DFT results

1. HgB₄N₄ (P6̄m2, hexagonal): r²SCAN width of the clear window above the lowest plasmon 2.34 eV, width of the hyperbolic range of photon energy 1.55 eV, chroma C* 36, lightness L* 73, redness a* -4, yellowness b* 36
2. Rb₃Cu₅Se₅ (rubidium copper selenide) (P4/nmm, tetragonal): r2SCAN+rVV10 width of the clear window above the lowest plasmon 0.58 eV, width of the hyperbolic range of photon energy 0.17 eV, chroma C* 7, lightness L* 52, redness a* 0.00, yellowness b* 7
3. WN₂H (P3m1, trigonal): r²SCAN width of the clear window above the lowest plasmon 0.60 eV, width of the hyperbolic range of photon energy 0.82 eV, chroma C* 6, lightness L* 66, redness a* -1, yellowness b* 6
4. Ga₆N₅ (gallium nitride) (P3m1, trigonal): r²SCAN width of the clear window above the lowest plasmon 0.24 eV, width of the hyperbolic range of photon energy 1.08 eV, chroma C* 8, lightness L* 44, redness a* 5, yellowness b* -6